We ran HSE06 on r2SCAN geometries on an In atom (neighbours O at 2.08, 2.08, 2.09, 2.20 and 2.28 Å; nearest metal Zn at 3.09 Å; 4.31 Å from the defect) at an O vacancy holding one H (charge 0; as H on metal; the missing O was bonded to 2 In and 2 Zn; nearest metals In at 2.0 Å, Zn at 2.2 Å, Zn at 2.2 Å, In at 2.2 Å and Ga at 2.7 Å) in underdense amorphous InGaZnO$_4$ of density 5.24 g/cm³ (remark: not checked against measurements; a learned potential made the glass; it may ionize in a larger cell; this method's Ga and In couplings were 30 to 70% too small in two measured radicals; the isotropic part lacks core polarization; this form is never the stable one in HSE06) and found that its isotropic ¹¹⁵In hyperfine coupling is 108 MHz, its principal ¹¹⁵In hyperfine value (smallest in size) is 104 MHz, its principal ¹¹⁵In hyperfine value (middle in size) is 104 MHz and its principal ¹¹⁵In hyperfine value (largest in size) is 117 MHz.
When an In atom (neighbours O at 2.13, 2.15, 2.16, 2.17, 2.18 and 2.42 Å; nearest metal Ga at 2.86 Å; 5.12 Å from the defect) at an O vacancy with one H 3.4 Å away (charge 0; as H on metal; the missing O was bonded to 1 Ga and 3 Zn; the metals nearest to the vacant site are Zn at 1.7 Å, Ga at 1.8 Å, Zn at 2.0 Å, In at 3.2 Å and Ga at 3.5 Å) in a-InGaZnO (In:Ga:Zn = 3:2:1) is calculated with LAK on r2SCAN geometries (remark: not checked against measurements; a learned potential made the glass; the isotropic part lacks core polarization; this form is never the stable one in HSE06), the isotropic ¹¹⁵In hyperfine coupling is 43.6 MHz, the principal ¹¹⁵In hyperfine value (smallest in size) is 39.6 MHz, the principal ¹¹⁵In hyperfine value (middle in size) is 40.1 MHz and the principal ¹¹⁵In hyperfine value (largest in size) is 51.1 MHz.
When an In atom (neighbours O at 2.03, 2.08, 2.08 and 2.08 Å; nearest metal Zn at 3.02 Å; 2.51 Å from the defect) at an O vacancy with one H 4.0 Å away (charge 0; as H on metal; the missing O was bonded to 3 In and 1 Ga; the metals nearest to the vacant site are In at 1.8 Å, In at 1.9 Å, In at 2.5 Å, In at 3.3 Å and In at 3.4 Å) in a-InGaZnO (In:Ga:Zn = 4:1:1) is calculated with r2SCAN (remark: not checked against measurements; a learned potential made the glass; it may ionize in a larger cell; this method's Ga and In couplings were 30 to 70% too small in two measured radicals; the isotropic part lacks core polarization; this form is never the stable one in HSE06), the isotropic ¹¹⁵In hyperfine coupling is 55.4 MHz, the principal ¹¹⁵In hyperfine value (smallest in size) is 53.7 MHz, the principal ¹¹⁵In hyperfine value (middle in size) is 54.9 MHz and the principal ¹¹⁵In hyperfine value (largest in size) is 57.6 MHz.
We ran r2SCAN on an In atom (neighbours O at 2.09, 2.16 and 2.18 Å; H at 1.87 Å; nearest metal In at 3.26 Å; 1.87 Å from the defect) at an O vacancy with one H 3.3 Å away (charge 0; as H on metal; the missing O was bonded to 1 In and 2 Zn; the metals nearest to the vacant site are In at 2.0 Å, In at 2.0 Å, In at 2.6 Å, In at 2.7 Å and In at 3.8 Å) in amorphous In-Zn oxide (In:Zn = 2:1) (remark: not checked against measurements; a learned potential made the glass; it may ionize in a larger cell; this method's Ga and In couplings were 30 to 70% too small in two measured radicals; the isotropic part lacks core polarization; this form is never the stable one in HSE06) and found that its isotropic ¹¹⁵In hyperfine coupling is 1302 MHz, its principal ¹¹⁵In hyperfine value (smallest in size) is 1248 MHz, its principal ¹¹⁵In hyperfine value (middle in size) is 1252 MHz and its principal ¹¹⁵In hyperfine value (largest in size) is 1407 MHz.
We ran HSE06 on r2SCAN geometries on an In atom (neighbours O at 2.13, 2.15, 2.17 and 2.32 Å; H at 2.22 Å; nearest metal Zn at 2.79 Å; 2.15 Å from the defect) with the most spin in its sphere at an O vacancy holding one H (charge 0; as H on metal; the missing O was bonded to 2 In and 1 Zn; nearest metals Zn at 2.0 Å, In at 2.1 Å, In at 2.6 Å, Zn at 2.8 Å and Zn at 3.0 Å) in amorphous In-Zn oxide (In:Zn = 1:5) (remark: not checked against measurements; a learned potential made the glass; it may ionize in a larger cell; this method's Ga and In couplings were 30 to 70% too small in two measured radicals; the isotropic part lacks core polarization; this form is never the stable one in HSE06) and found that its isotropic ¹¹⁵In hyperfine coupling is 2735 MHz, its principal ¹¹⁵In hyperfine value (smallest in size) is 2658 MHz, its principal ¹¹⁵In hyperfine value (middle in size) is 2661 MHz and its principal ¹¹⁵In hyperfine value (largest in size) is 2887 MHz.
When an In atom (neighbours O at 2.09, 2.12, 2.17, 2.24 and 2.25 Å; nearest metal Ga at 2.97 Å; 6.62 Å from the defect) at an O vacancy holding one H (charge 0; as H on metal; the missing O was bonded to 2 In and 2 Zn; nearest metals Zn at 1.9 Å, In at 2.3 Å, In at 2.3 Å, Zn at 2.5 Å and Zn at 3.1 Å) in a-InGaZnO (In:Ga:Zn = 3:1:1) is calculated with HSE06 on r2SCAN geometries (remark: not checked against measurements; a learned potential made the glass; it may ionize in a larger cell; this method's Ga and In couplings were 30 to 70% too small in two measured radicals; the isotropic part lacks core polarization; this form is never the stable one in HSE06), the isotropic ¹¹⁵In hyperfine coupling is 83.0 MHz, the principal ¹¹⁵In hyperfine value (smallest in size) is 82.0 MHz, the principal ¹¹⁵In hyperfine value (middle in size) is 82.0 MHz and the principal ¹¹⁵In hyperfine value (largest in size) is 85.0 MHz.
When an In atom (neighbours O at 2.11, 2.13, 2.14 and 2.22 Å; nearest metal Ga at 3.14 Å; 1.69 Å from the defect) with the most spin in its sphere at an O vacancy with one H 3.5 Å away (charge 0; as H on metal; the missing O was bonded to 1 In, 1 Ga and 2 Zn; the metals nearest to the vacant site are In at 1.7 Å, In at 2.2 Å, In at 2.3 Å, Zn at 2.9 Å and Ga at 3.4 Å) in amorphous In-Ga-Zn oxide (In:Ga:Zn = 4:2:3) is calculated with HSE06 on r2SCAN geometries (remark: not checked against measurements; a learned potential made the glass; this method's Ga and In couplings were 30 to 70% too small in two measured radicals; the isotropic part lacks core polarization; this form is never the stable one in HSE06), the isotropic ¹¹⁵In hyperfine coupling is 2384 MHz, the principal ¹¹⁵In hyperfine value (smallest in size) is 2297 MHz, the principal ¹¹⁵In hyperfine value (middle in size) is 2299 MHz and the principal ¹¹⁵In hyperfine value (largest in size) is 2558 MHz.
We ran r2SCAN on an In atom (neighbours O at 2.05, 2.07, 2.18 and 2.29 Å; nearest metal Zn at 3.18 Å; 2.23 Å from the defect) with the most spin in its sphere at an O vacancy with one H 3.4 Å away (charge 0; as H on metal; the missing O was bonded to 2 In and 2 Ga; the metals nearest to the vacant site are In at 2.2 Å, In at 2.3 Å, Zn at 2.4 Å, In at 2.7 Å and Ga at 3.2 Å) in a-InGaZnO (In:Ga:Zn = 2:3:1) (remark: not checked against measurements; a learned potential made the glass; this method's Ga and In couplings were 30 to 70% too small in two measured radicals; the isotropic part lacks core polarization; this form is never the stable one in HSE06) and found that its isotropic ¹¹⁵In hyperfine coupling is 2586 MHz, its principal ¹¹⁵In hyperfine value (smallest in size) is 2531 MHz, its principal ¹¹⁵In hyperfine value (middle in size) is 2535 MHz and its principal ¹¹⁵In hyperfine value (largest in size) is 2690 MHz.